{"compound": "Si3N4", "system": "nitrogen recoil atom, β-Si3N4, 3-fold-axis site, 3-coordinated (Si), 182 atoms at 0 K, PKA along hexagonal [-0.96 1 -0.04 0.97], 15° from the nearest bonded-neighbour direction, 0.5 Å impact parameter on the Si atom 1.7 Å ahead, single MD trajectory, E_R = 42.8 eV", "method": "HSE06 on r2SCAN geometries", "remark": "not checked against measurements", "trajectory maximum of E_pot − E_pot(perfect crystal) [eV]": 34.59}
{"compound": "outward migration of hydrogen at Mo(111)", "system": "5 H adatoms per cell (9.7 nm⁻²), the most weakly bound one resurfacing from its preferred site at most 2.15 Å deep to its preferred surface site while the rest remain adsorbed", "method": "BEEF-vdW on rescaled rev-vdW-DF2 geometries", "remark": "not checked against measurements", "energy barrier for the entire pathway, neglecting zero-point vibrational energy [eV]": 0.25}
{"compound": "a-InZnO (In:Zn = 5:1)", "system": "O vacancy with one H 3.6 Å away (charge 0; as H on metal; the missing O was bonded to 4 In; the metals nearest to the vacant site are In at 2.0 Å, In at 2.2 Å, In at 2.4 Å, In at 2.5 Å and In at 3.5 Å)", "method": "DFT-r2SCAN", "remark": "not checked against measurements; a learned potential made the glass; it may ionize in a larger cell; this form is never the stable one in HSE06", "rms EPR linewidth ΔB_rms (whole pattern, In, Ga and H hyperfine structure) [mT]": 168.8, "overall ESR hyperfine broadening from In, Ga and H nuclei (standard deviation σ, single dominant nucleus excluded) [mT]": 91.3, "spin participation number divided by the number of atoms in the cell (N ≈ 170)": 0.125}
{"compound": "hydroxyl-terminated alpha-Al2O3(0001) with 5.1 terminal and 5.1 bridging OH groups per square nanometer", "system": "surface O atom (bonded to 3 Al; 2.5 Å below the adsorbate-free surface's top heavy atom) beside intact adsorbed aniline, surface concentration Γ = 0.73 nm⁻²", "method": "HSE06 ΔSCF on r2SCAN+rVV10 geometries", "remark": "at best metastable, as a reacted form is lower; a bond of the surface opens", "O 1s BE (vs. E_vac of the adsorbate-free surface, one-point calibration to experiment) [eV]": 535.83, "O 1s relative binding energy (substrate line set to zero) [eV]": -0.66}
{"compound": "Si(110), with one H on each top Si atom", "system": "etch step (*Si)SiF3 + HCl(g) → *SiH + SiClF3(g) (HCl breaking the last Si-Si back bond; once the site has reacted with 2 HF), 1.25 nm² cell", "method": "r2SCAN+rVV10", "remark": "may include the relief of strain in an etched pit", "change in perpendicular dipole moment per cell from the starting surface to the end of the step (positive towards the vacuum, any evolved gas removed) [e Å]": 0.16}
{"compound": "InGaZnO4", "space_group": "P2/m", "system": "Li on Zn's site next to Sn on Ga's site, with its cations ordered, net spin 1 μB at charge +1 and 0 μB at charge 0", "method": "HSE06 + one-dimensional multiphonon theory", "remark": "the carrier changes its orbital on the way; from an extrapolated curve; such values missed their lab check badly, and real capture can be far faster", "direct multiphonon hole capture cross-section at room temperature, charge state 0 [cm²]": 4.1e-17, "direct multiphonon hole capture cross-section at 150 K, charge state 0 [cm²]": 3.3e-18, "direct multiphonon hole capture cross-section at 450 K, charge state 0 [cm²]": 1.3e-16, "nonradiative hole capture coefficient at room temperature, direct multiphonon emission, for a centre initially in charge state 0 [cm³/s]": 3.3e-10, "activation energy of the hole capture cross section near 300 K for charge state 0 [eV]": 0.08}
{"compound": "Si dangling bond (backed by three O) with added H near the interface of SiO2 on Si(001) under 1.5% biaxial compression", "system": "3.3 Å into the a-SiO2 from interface 2", "method": "DFT-r2SCAN", "remark": "one site in one model; a lower structure may be missing; the same calculation in HSE06 missed its lab check", "energy released on binding a free H atom, with the defect in charge state 0 both before and after [eV]": 4.20, "binding energy relative to an isolated H atom with the Fermi level at the Si valence band maximum (positive = bound) [eV]": 4.20, "binding energy relative to an isolated H atom with the Fermi level at Si midgap (positive = bound) [eV]": 4.20, "E_bind (isolated H atom reference, E_F = E_CBM(Si), > 0 if bound) [eV]": 4.20}
{"compound": "3C-GaP", "system": "Cd–S defect pair (CdGa–SP), lowest-energy configuration for each charge state", "method": "DD-r2SCAN", "remark": "not checked against measurements", "relaxation volume in charge state 0 [Å3]": 9.3, "slope of the defect formation energy versus biaxial strain in the (001) plane (tensile positive) for charge state 0 [meV/%]": -60, "strain derivative of the defect formation energy for uniaxial stress along [110] (tensile strain positive), charge state 0, minimum over defect orientations [meV/%]": -33, "rate of change of the formation energy with uniaxial-stress tensile strain along [110], q = 0, highest value over orientations [meV/%]": -26}